DFT results

Q: What does GGA-PBEsol give for tetragonal ScTi4Rh5 [P4/mmm]?
A: The density of states within about 0.2 eV of the Fermi level is 1.030 states/eV per atom, the shear modulus (Hill average) is 55.62 GPa, the Young's modulus (Hill average) is 152.1 GPa, the elastic constant C11 is 270.0 GPa, the elastic constant C12 is 134.1 GPa and the elastic constant C13 is 164.9 GPa.

Q: What does GGA-PBEsol give for rhombohedral MgZr3 [R-3m]?
A: The bulk modulus is 77 GPa.

Task: estimate the r²SCAN result for monoclinic Cu3AgCd2Ge2Te8 [C2].
Answer: energy of mixing from Cu2CdGeTe4 and Ag2CdGeTe4 in the I-42m structure 2.757 meV/atom

Q: What does r²SCAN give for tetragonal GeTe3 [P4/mmm]?
A: The density of states within about 0.4 eV of the Fermi level is 0.389 states/eV per atom.

Q: What does B1WC give for a neutral O interstitial (O_i) in trigonal Na3Ba3SbBi2 [P31m] (27-atom cell)?
A: The calculated widest gap near the Fermi level is 1.237 eV and the calculated gap between filled and empty levels is 1.237 eV.

Q: What does PBEsol+DMFT give for a two-dimensional crystal of tetragonal CoTe [P4/nmm] (4 layers)?
A: The largest lasting moment of a d shell in the paramagnet is 0.253 μB, the largest instantaneous moment of a d shell is 1.455 μB and the mass enhancement of the quasiparticles is 1.399.

Q: What does r²SCAN+SOC give for an Y-on-Ba substitution (YBa) in tetragonal BaTeSe2 [P4mm] (1 in 8) (remark: doubtful: the average over energy may be far from the value at the Fermi level itself, and can even change the other way)?
A: The density of states within about 0.4 eV of the Fermi level is 0.207 states/eV per atom.

Q: What does HSE06 give for monoclinic VNbO4(001) [P2/c] (7.5 Å film)?
A: The magnetic moment is 0.33 μB/atom.

Task: estimate the GGA-PBEsol result for CsHgFCl2 [P21/m].
Answer: volume 27.6 Å³/atom

Q: What does TASK give for V4HfTiO10 [Amm2]?
A: The calculated gap between filled and empty levels is 0.031 eV.

Q: What does r²SCAN+D3(BJ) give for orthorhombic Sc6ZnCd4Si [Amm2]?
A: The density of states within about 0.4 eV of the Fermi level is 0.716 states/eV per atom and the energy of mixing from Sc6Zn5Si and Sc6Cd5Si in the Cmmm structure is 19.08 meV/atom.

Q: What does r²SCAN give for trigonal Nb3V4Sn2(11-20) [P-3m1] (4.5 Å film)?
A: The surface energy is 1.89 J/m2.